Formula  Space group  Functional  Static ε_r
CsTbZnSe3  Cmcm, orthorhombic  r²SCAN and r²SCAN+rVV10  10.6
MgNiPt2O6  Cmmm  r²SCAN+U  11.3
EuAl2S4  Cccm, orthorhombic  r²SCAN and HSE06  8.2
CaPdPt2O6  Cmmm, orthorhombic  r2SCAN  12.9
BaCa2Sb2  P-3m1, trigonal  r²SCAN and r²SCAN+rVV10  12.5
Gd4Zr3O12  P1, triclinic  r²SCAN and HSE06  21.9
ordered Hf0.75Ti0.25O2  P-1, triclinic  r2SCAN  23.5
LiCe2HO3  Immm, orthorhombic  r²SCAN+U and HSE06  34.4
BaCo3O6  C2/m, monoclinic  r²SCAN+U and PBEsol+U  11.8
Mg4FeO5  P-1, triclinic  r²SCAN+U and HSE06  10.9
BaPr2MnS5  I4/mcm, tetragonal  r²SCAN and PBEsol+U  21.8
Cu3VSe4  P-43m, cubic  r2SCAN  8.1